Computed values

At the r2SCAN ΔSCF on r2SCAN+rVV10 geometries level, a surface Co atom (bonded to 9 Co, and to Cl and Mo of the adsorbate; 0.1 Å above the adsorbate-free surface's top heavy atom) beside reacted MoO2Cl2 (split into ClMoO2 (on Co) and Cl (on Co)) on pristine cobalt (0001) substrate (surface coverage 1.19 nm⁻²) (remark: its lab check passed, but had no case like this; its calibration, in a metal, may not carry over; other products may be lower; about the mean of a spin-split line) shows a Co 2p3/2 core-level binding energy (CLBE, Fermi-level reference, aligned to one measured peak) of 778.29 eV. At the r2SCAN ΔSCF on r2SCAN+rVV10 geometries level, a surface Co atom (bonded to 6 Si, and to C of the adsorbate; 0.5 Å below the adsorbate-free surface's top heavy atom) beside reacted CF2 (split into CF (on Co and Si) and F (on Si)) on bare CoSi2(111), ending in a Si-Co-Si trilayer (coverage 0.91 per nm²) (remark: its lab check passed, but had no case like this; its calibration, in a metal, may not carry over; other products may be lower) shows a Co 2p3/2 core-level binding energy (CLBE, Fermi-level reference, aligned to one measured peak) of 778.26 eV.